DFT results

Within r2SCAN, P2 Ta1 [C2/m] is found to have an absorptance averaged over the solar spectrum in the opaque limit of 55 %, a fraction of daylight transmitted by a 10-nm-thick film of 24 %, a hyperbolic window width of 0.00 eV and an absorptive part ε2 of the interband dielectric function averaged from 800 to 2500 nm of 13.
Within r2SCAN, FeRu4Ga3 [P4/mmm] is found to have a Fe 3d partial density of states at the Fermi level per eV per Fe atom of 0.38, a Ru 4d partial density of states at the Fermi level per eV per Ru atom of 1.38, a Ga 4s partial density of states at the Fermi level per eV per Ga atom of 0.009 and a Ga 4p partial density of states at the Fermi level per eV per Ga atom of 0.13.
Within r2SCAN, Ag6 Ca1 Sr5 [Immm] is found to have an imaginary dielectric function ε2 (interband only) at 3 eV of 5.5 and an imaginary dielectric function ε2 (interband only) at 5 eV of 3.2.
Within r²SCAN+rVV10, Ga1 H1 Se1 [Cm] is found to have an E above hull of 13 meV atom⁻¹, an E_coh of 3.13 eV per atom and a density ρ of 3.90 g/cm³.
Within r²SCAN+rVV10, Bi1 Pu2 S6 Tl3 [C2/m] is found to have a maximum spin moment within an atomic sphere of 4.72 Bohr magnetons.
Au4 In2 Sn1 [R-3m] was studied in r2SCAN, where its Au 5d partial density of states at the Fermi level per eV per Au atom equals 0.068, its In 5s partial density of states at the Fermi level per eV per In atom equals 0.13, its In 5p partial density of states at the Fermi level per eV per In atom equals 0.34, its Sn 5s partial density of states at the Fermi level per eV per Sn atom equals 0.070 and its Sn 5p partial density of states at the Fermi level per eV per Sn atom equals 0.49.
Within r2SCAN, Mn4 P2 Sr1 [Cmmm] is found to have an atomic volume of 17 Å³/atom.
Within r²SCAN+U, BaLuCo4O7 [Pna21] is found to have a Lu quadrupolar coupling magnitude of 645 MHz and a highest-frequency Lu NQR line of 124 MHz.